Computed values

SrI2(010) surface [Pbca], 22.7 Å thick | DFT-PBEsol | surface formation energy 0.20 J/m^2
Ag2V3S6Se(10-10) surface [P-62m], 14.1 Å thick | SevenNet-0 (machine-learned potential) | surface formation energy 0.66 J/m^2
Y8InSe4 [I4/m], (101) surface, 7.5 Å film | DFT-HSE06 (remark: doubtful: it includes the strain energy of another functional's geometry) | surface formation energy 1.01 J/m^2
ordered Ta0.5Nb0.5W(110) surface [Fm-3m], 11.3 Å thick | DFT-PBEsol | surface formation energy 3.06 J/m^2
BaCaZnBi2(100) surface [Cmc21], 7.1 Å thick | PET-OMat-S (machine-learned potential) | surface formation energy 0.51 J/m^2
GaGe2Bi(110) surface [I-42d], 10.6 Å thick | DFT-r2SCAN | surface formation energy 0.68 J/m^2
BaPb3 [R-3m], (0001) surface, 14.3 Å film | HSE12s (remark: doubtful: it includes the strain energy of another functional's geometry) | surface formation energy 0.37 J/m^2
BaFeN3(010) surface [C2/m], 8.9 Å thick | DFT-PBEsol | surface formation energy 0.48 J/m^2
ordered Ta0.625Nb0.375(110) surface [P4/mmm], 9.3 Å thick | PET-OMAD-S (machine-learned potential) | surface formation energy 2.35 J/m^2
Sr2ZnSb2(100) surface [Cmc21], 9.2 Å thick | DFT (LDA) (remark: doubtful: it includes the strain energy of another functional's geometry) | surface formation energy 0.79 J/m^2
RuPdP(110) surface [F-43m], 3.9 Å thick | MACE-MPA-0 (machine-learned potential) | surface formation energy 1.32 J/m^2
CoGa2Al6 [Immm], (110) surface, 13.5 Å film | OFR2 (remark: doubtful: it includes the strain energy of another functional's geometry) | surface formation energy 1.03 J/m^2
YScO4 [Cm], (010) surface, 5.3 Å film | MACE-MPA-0 (machine-learned potential) | surface formation energy 1.16 J/m^2
U2Ir2Sn(100) surface [P4/mbm], 11.4 Å thick | DFT-r2SCAN (remark: doubtful: it includes the strain energy of another functional's geometry) | surface formation energy 1.64 J/m^2
ordered Mg0.25Zn0.75Rh(11-20) surface [R-3m], 4.2 Å thick | N12 (remark: doubtful: it includes the strain energy of another functional's geometry) | surface formation energy 1.79 J/m^2
Zr4NbZn5(110) surface [P4/mmm], 9.5 Å thick | DFT-r2SCAN | surface formation energy 1.74 J/m^2
ordered Ta0.25Nb0.75Ru(110) surface [P4/mmm], 10.7 Å thick | DFT-HSE06 (remark: doubtful: it includes the strain energy of another functional's geometry) | surface formation energy 2.53 J/m^2
Ta3Mo4(0001) surface [R-3m], 19.5 Å thick | EAM (force field) | surface formation energy 2.68 J/m^2
Rb2Co2NiS4(110) surface [Fmmm], 9.8 Å thick | r²SCAN+rVV10 | surface formation energy 0.92 J/m^2
V4Fe5Al [P4/mmm], (110) surface, 8.0 Å film | r²SCAN+rVV10 (remark: doubtful: it includes the strain energy of another functional's geometry) | surface formation energy 2.67 J/m^2
Sc2SbTe(11-20) surface [R-3m], 4.1 Å thick | DFT-PBEsol | surface formation energy 0.86 J/m^2
SrY4Se5(110) surface [C2/m], 7.7 Å thick | rVV10 (remark: doubtful: it includes the strain energy of another functional's geometry) | surface formation energy 1.03 J/m^2
Au6In3Sb2 [P21/c], (001) surface, 9.8 Å film | rev-vdW-DF2 (remark: doubtful: it includes the strain energy of another functional's geometry) | surface formation energy 0.48 J/m^2
Sr2Bi2O2Te3(010) surface [C2/m], 4.2 Å thick | DFT-PBEsol | surface formation energy 0.40 J/m^2